According to r2SCAN shifted to the HSE06 gap, vergasovaite (Cu₃MoO₅(SO₄)) has an onset of direct absorption at 1 per μm of 3.59 eV, a calculated onset above band gap of 0.04 eV, an onset of direct absorption at 10 per μm of 3.96 eV, a direct absorption at 589 nm of 0.00 per μm and an efficiency of an ideal solar cell 0.5 μm thick by direct absorption of 0.9 %.

According to r2SCAN, Cu₇Ag (space group P4/mmm, No. 123) has a mean Bader basin volume (Cu) of 11.7 Å³ and a mean Bader basin volume (Ag) of 15.3 Å³.

According to r2SCAN, HfNiAu (space group Cmcm, No. 63) has a permittivity at 633 nm (ε1) of 14 and a permittivity at 633 nm (ε2) of 12.

According to r2SCAN+rVV10, Rb2MgSe2 (space group Ibam) has a volume of 33.1 Å³/atom.

At the r2SCAN level, Ra₂As₆O₁₁ (space group P1, No. 1) shows a mean Bader charge (Ra) of 1.72 e, a mean Bader charge (As) of 1.73 e and a mean Bader charge (O) of -1.26 e.

According to r2SCAN, SrLaAg₂ (space group Fm3̄m, No. 225) has a bulk modulus of 45 GPa.

According to r2SCAN+U+rVV10, FrCrBr₃ (space group C2/m, No. 12) has an energy above hull of 0.0 meV/atom, a density of 5.29 g/cm³ and a formation energy with spin-orbit coupling of -1.431 eV/atom.

At the r2SCAN+rVV10 level, gallium(III) sulfide (Ga₂S₃) (space group C2/m, No. 12) shows a formation energy of -0.76 eV/atom. Measurements on Ga2S3 (Cc) find a formation enthalpy of -516.3 kJ/mol (298 K).